the reaction Ru(CH3)Cp(CO)2* → Ru(cyclo[CCHCHCHCH])(CH3)(CO)2* + H* on Ru(0001) precovered with 1.9 (Cp) per nm², 1.59 nm² cell
functional: RPBE//rev-vdW-DF2
remark: the reactant is unbound in this method, so this means little
activation energy from the adsorbed reactant: 0.55 eV

a shorted capacitor of wurtzite Al0.86B0.14N (0001) between Rh(111) electrodes, 8 cation planes thick, ordered alloy with zigzag chains of the rarer cation, fcc Rh strained to fit the film, abrupt single-domain model, planes counted from the interface that the polarization points away from
functional: r2SCAN+rVV10
remark: not checked against measurements
DOS at the Fermi level in cation layer 1: 0.011 per eV per cation
DOS at the Fermi level in cation layer 2: 0.0014 per eV per cation
DOS at the Fermi level in cation layer 3: 0.00017 per eV per cation
DOS at the Fermi level in cation layer 4: 2.7e-05 per eV per cation
DOS at the Fermi level in cation layer 5: 6.5e-05 per eV per cation
DOS at the Fermi level in cation layer 6: 0.00044 per eV per cation

fluorinated (001) surface of monoclinic HfO2 with 7.6 bridging F per nm², recoil ejection of Hf from the surface, kick 25° from the outward normal at a random open azimuth to the Hf atom, which has 4 Hf-O and 2 Hf-F bonds to the surface and lies 1.13 Å below the highest atom, 1.06 nm² cell at 0 K, one trajectory after a recoil of 30.67 eV, the departing fragment being the kicked atoms with any ligands that hung on them, less any that have broken away
functional: r2SCAN molecular dynamics
remark: may be off, as the trajectory didn't conserve energy well
backward pull on the departing fragment at 288.87 fs: 0.11 eV/Å
backward pull on the departing fragment at 322.61 fs: 0.76 eV/Å
backward pull on the departing fragment at 375.05 fs: 8.10 eV/Å

near-interface interstitial H atom in the Al2SiO5-on-GaN(0001) stack, 2.4 Å into the GaN from interface 2, the N face, (000-1), of GaN against Al2SiO5, bonded to 1 Ga + 1 N at charge +1, bonded to 2 Ga at charge -1
functional: DFT-r2SCAN
remark: one site in one model; shallow levels aren't counted
lowest-energy charge state over the entire GaN bandgap: 1 e